First-principles data

r2SCAN meta-GGA gives a S interstitial in orthorhombic Sc4As3Te [Cmmm] a binding energy of one added S atom of -1.28 eV, a volume that one added S atom takes up of 33.1 Å³ and a change of the cell's net moment with one S atom added of 0.00 μB.